DFT results

crystal & space group & functional & lowest optical phonon at the zone centre (negative if imaginary) [cm⁻¹] \\
\hline
K3Ag2AuCl6 & C2/m & DFT (r2SCAN) & 11.91 \\
Ga$_2$Al$_2$P$_3$N & #160 & DFT (PBEsol) & 64.42 \\